* cubic Si$_{8}$C$_{7}$Ge in F$\bar{4}$3m, carbon-site phosphorus (site 2 of 2), 1/28 substitution: LDA (remark: doubtful) net magnetic moment of the simulation cell (spin only) 0.000 μB, largest local magnetic moment (spin contribution) 0.000 μB
* rhombohedral Zr$_{4}$Co$_{7}$Ge$_{3}$Si$_{3}$ in R3m: LDA electronic density of states near the Fermi level (within about 0.4 eV) 0.530 states/eV per atom
* Sr2SnO4 in Cmce, V substituting for Sr, 8.33% V: PBEsol net magnetic moment of the simulation cell (spin only) 2.926 μB
* monoclinic HfZr$_{2}$TiC$_{2}$N$_{2}$ in C2/m: HSE06 electronic density of states near the Fermi level (within about 0.4 eV) 0.256 states/eV per atom
* orthorhombic Ba$_{5}$Ge$_{2}$Bi in Fmmm, germanium-site arsenic, 1/8 substitution: HSE06 electronic density of states near the Fermi level (within about 0.4 eV) 0.312 states/eV per atom
* BaMnS2O8 in P321, neutral O interstitial, 36-atom cell: HISS calculated largest E$_{g}$ near the Fermi energy 7.393 eV, calculated HOMO-LUMO gap 7.393 eV, net magnetic moment of the simulation cell (spin only) 15 μB, largest local magnetic moment (spin contribution) 4.445 μB
* Zr2Ge3SiN8 in Imm2, neutral Zr vacancy, 28-atom cell, from the pure elements: LDA (remark: doubtful: it includes the strain energy of another functional's geometry) energy of formation 10.78 eV
* monoclinic HfH$_{2}$Se$_{2}$ in C2/m: PBEsol (remark: doubtful: it relaxed to a cell whose proportions differ from the given one's by over 8%) calculated energy gap 0.40 eV
* tetragonal CrCo$_{5}$Al$_{4}$ in P4/mmm, (110) surface plane, d$_{slab}$ = 8.0 Å: MACE-MPA-0 (machine-learned potential) surface energy per unit area 2.02 J/m²
* triclinic InNH$_{5}$OF$_{4}$ in P$\bar{1}$, neutral fluorine-site vacancy (site 1 of 4), 24 atoms per supercell: evGW0@r2SCAN calculated largest E$_{g}$ near the Fermi energy 3.336 eV, calculated HOMO-LUMO gap 3.017 eV
* In5AlP5Sb in P3m1, Si substituting for P (site 2 of 5), 1 in 15: r2SCAN lattice constant a 4.188 Å, c-axis lattice parameter 20.78 Å, mean dopant–neighbour distance over the 4 closest atoms 2.521 Å, atomic volume change ΔΩ/Ω$_{0}$ 0.042 %
* triclinic CaGe$_{2}$O$_{5}$ in P$\bar{1}$, germanium-site manganese (site 3 of 3), 1/8 substitution: r2SCAN substitutional energy 0.80 eV